DFT results

| Compound | System | Theory | Remark | Result |
|---|---|---|---|---|
| interstitial H in amorphous In-W-Zn-O with an In:W:Zn atomic ratio of 3:1:2 | 155-atom sample no. 1 | HISS + transition-state theory with r²SCAN prefactors | a learned potential made the glass; the activation energy is too high, to judge by measurements on In-Ga-Zn oxides | log10 of the defect's diffusivity in cm²/s (at 100 °C, Fermi level at the conduction band minimum, with trapping at charge -1) -20.7; log10 of the defect's diffusivity in cm²/s (at 200 °C, Fermi level at the conduction band minimum, with trapping at charge -1) -16.5; log10 of the defect's diffusivity in cm²/s (at 300 °C, Fermi level at the conduction band minimum, with trapping at charge -1) -13.9; log10 of the defect's diffusivity in cm²/s (at 400 °C, Fermi level at the conduction band minimum, with trapping at charge -1) -12.0 |
| interstitial H in amorphous In-Ga-Zn-O with an In:Ga:Zn atomic ratio of 3:1:1 | 168-atom sample no. 8 | DD-PBE0 + transition-state theory with r²SCAN prefactors | a learned potential made the glass; the activation energy is too high, to judge by measurements | log10 of the defect's diffusivity in cm²/s (charge +1, at 100 °C) -19.9; log10 of the defect's diffusivity in cm²/s (charge +1, at 200 °C) -15.8; log10 of the defect's diffusivity in cm²/s (charge +1, at 300 °C) -13.1 |
| amorphous gallium zinc oxide (Ga:Zn = 5:1 in atomic ratio) with interstitial hydrogen | 174-atom sample no. 6 | HSE06 + transition-state theory with r²SCAN prefactors | a learned potential made the glass; the activation energy is too high, to judge by measurements | log10 of the defect's diffusivity in cm²/s (at 100 °C, Fermi level at the conduction band minimum, with trapping at charge -1) -24.4; log10 of the defect's diffusivity in cm²/s (at 200 °C, Fermi level at the conduction band minimum, with trapping at charge -1) -19.4; log10 of the defect's diffusivity in cm²/s (at 300 °C, Fermi level at the conduction band minimum, with trapping at charge -1) -16.1 |
| interstitial H in amorphous In-Ga-Zn oxide (In:Ga:Zn = 1:2:1) | 171-atom sample no. 3 | HSE06 + transition-state theory with r²SCAN prefactors | a learned potential made the glass; the activation energy is too high, to judge by measurements | log10 of the defect's diffusivity in cm²/s (charge +1, at 100 °C) -17.6; log10 of the defect's diffusivity in cm²/s (charge +1, at 200 °C) -14.1; log10 of the defect's diffusivity in cm²/s (charge +1, at 300 °C) -11.8 |
| amorphous indium germanium oxide (In:Ge = 5:1 in atomic ratio) with interstitial hydrogen | mean over samples | DD-PBE0 + transition-state theory with r²SCAN prefactors | a learned potential made the glass; the activation energy is too high, to judge by measurements on In-Ga-Zn oxides | log10 of the defect's diffusivity in cm²/s (at 100 °C, Fermi level at the conduction band minimum, with trapping at charge -1) -16.8; log10 of the defect's diffusivity in cm²/s (at 200 °C, Fermi level at the conduction band minimum, with trapping at charge -1) -13.6; log10 of the defect's diffusivity in cm²/s (at 300 °C, Fermi level at the conduction band minimum, with trapping at charge -1) -11.6; log10 of the defect's diffusivity in cm²/s (at 400 °C, Fermi level at the conduction band minimum, with trapping at charge -1) -10.1 |
| interstitial H in amorphous In-Ga-Mg-O with an In:Ga:Mg atomic ratio of 1:1:1 | 154-atom sample no. 2 | DD-PBE0 + transition-state theory with r²SCAN prefactors | a learned potential made the glass; the activation energy is too high, to judge by measurements on In-Ga-Zn oxides | log10 of the defect's diffusivity in cm²/s (charge +1, at 100 °C) -15.3; log10 of the defect's diffusivity in cm²/s (charge +1, at 200 °C) -12.5; log10 of the defect's diffusivity in cm²/s (charge +1, at 300 °C) -10.8; log10 of the defect's diffusivity in cm²/s (charge +1, at 400 °C) -9.6 |
| amorphous tin zinc oxide (Sn:Zn = 1:2 in atomic ratio) with interstitial hydrogen | 154-atom sample no. 1 | HSE06 + transition-state theory with r²SCAN prefactors | a learned potential made the glass; the activation energy is too high, to judge by measurements on In-Ga-Zn oxides | log10 of the defect's diffusivity in cm²/s (charge +1, at 100 °C) -18.3; log10 of the defect's diffusivity in cm²/s (charge +1, at 200 °C) -15.1; log10 of the defect's diffusivity in cm²/s (charge +1, at 300 °C) -13.1; log10 of the defect's diffusivity in cm²/s (charge +1, at 400 °C) -11.6 |
| interstitial H in amorphous In-Ga-Zn oxide (In:Ga:Zn = 1:3:6) | 154-atom sample no. 1 | DD-PBE0 + transition-state theory with r²SCAN prefactors | a learned potential made the glass; the activation energy is too high, to judge by measurements | log10 of the defect's diffusivity in cm²/s (charge +1, at 100 °C) -17.0; log10 of the defect's diffusivity in cm²/s (charge +1, at 200 °C) -13.7; log10 of the defect's diffusivity in cm²/s (charge +1, at 300 °C) -11.6; log10 of the defect's diffusivity in cm²/s (charge +1, at 400 °C) -10.1 |
| interstitial H in amorphous In-Ga-Zn-O with an In:Ga:Zn atomic ratio of 5:1:6 | 162-atom sample no. 6 | DD-PBE0 + transition-state theory with r²SCAN prefactors | a learned potential made the glass; the activation energy is too high, to judge by measurements | log10 of the defect's diffusivity in cm²/s (charge +1, at 100 °C) -13.8; log10 of the defect's diffusivity in cm²/s (charge +1, at 200 °C) -11.3; log10 of the defect's diffusivity in cm²/s (charge +1, at 300 °C) -9.7; log10 of the defect's diffusivity in cm²/s (charge +1, at 400 °C) -8.7 |
| amorphous tin zinc oxide (Sn:Zn = 1:1 in atomic ratio) with interstitial hydrogen | 155-atom sample no. 6 | DD-PBE0 + transition-state theory with r²SCAN prefactors | a learned potential made the glass; the activation energy is too high, to judge by measurements on In-Ga-Zn oxides | log10 of the defect's diffusivity in cm²/s (charge +1, at 100 °C) -16.6; log10 of the defect's diffusivity in cm²/s (charge +1, at 200 °C) -13.3; log10 of the defect's diffusivity in cm²/s (charge +1, at 300 °C) -11.2; log10 of the defect's diffusivity in cm²/s (charge +1, at 400 °C) -9.7 |